Calculated properties

- TaMoIr2 (space group P4/mmm), V_Ta×, relative to the pure elements, supercell of 32 atoms: r2SCAN+SOC energy of formation 4.46 eV
- Ge2VF8 (space group C2/m), neutral Ge interstitial, 33-atom cell: DD-RSH-CAM calculated E_LUMO − E_HOMO 3.789 eV, total magnetic moment per cell 5 Bohr magnetons, largest local spin magnetic moment μ_spin 1.636 Bohr magnetons
- FeCo2 (001) surface (space group C2/m), 11.9 Å slab: SOGGA work function φ 4.27 eV
- Sr3Ga2As4 (space group C2/c), La_Sr (6-fold site), site fraction 1/12: r2SCAN substitution energy 0.37 eV
- ScIn2N3 (space group Immm): r2SCAN V/N 12.2 Å3/atom
- HgZnSe2 (space group Cm): r2SCAN electron effective mass 0.04 m0
- bcc Cr: PBEsol+SOC near-Fermi-level density of states (DOS, window half-width ≈ 0.2 eV) 0.696 states/eV per atom
- MnP-type PtSi (001) surface, 5.9 Å slab: LDA work function φ 4.89 eV; vs measured: PtSi (Pnma): work function 5.4 eV (approximate mid-value of reported values)
- TiMnFeCo (space group F-43m): PBEsol calculated Eg 0.00 eV
- AlIn3Br12 (space group C2): rev-vdW-DF2 directionally averaged hole effective mass (harmonic mean) 1.575 m0, mixing energy relative to InBr3 and AlBr3 in the C2/m structure 4.335 meV per atom
- CaBi2F8, film, in (100) orientation,, thickness: approx. 8 Å, indexing: ordered cell, substitution: Cl for outermost F: PBEsol electron affinity (EA) 4.77 eV
- Sr2NiO3Cl, film, in (100) orientation,, approx. thickness 8 Å, V instead of the outermost Ni: optPBE-vdW IP 3.69 eV
- Ga8P4AsNSb2 (space group Cm): PBEsol enthalpy of formation -0.19 eV atom⁻¹
- Mg2La3In4 (space group C2/m), V_La× (site 2 of 2), relative to the pure elements, supercell of 36 atoms: optPBE-vdW (remark: doubtful: it includes the strain energy of another functional's geometry) energy of formation 2.27 eV
- Y6MnAs2 (10-10) surface (space group P-62m), 13.5 Å slab: HSE06 magnetic moment 0.08 μB/atom
- ZrMnZnCu3 (space group R3m): PBEsol mixing energy relative to ZrMnZn4 and ZrMnCu4 in the F-43m structure -19.77 meV per atom